{"formula": "Fe6In2SnSb", "sg": "P-6m2", "case": "on the lattice of Pd6In2SnSb", "xc": "DFT-r2SCAN", "average nearest-neighbor distance ⟨dNN⟩ [Å]": 2.536, "mean distance d_avg of the 11 nearest atoms from the Fe site [Å]": 2.825}